When AuB6N4 in P-3, No. 147 is calculated with HSE, the theoretical electronic band gap is 0.00 eV.
We ran r²SCAN on Nb2CoOsSn2 in I-42d and found that its modulus of elasticity in shear is 64 GPa and its Young's modulus is 169 GPa.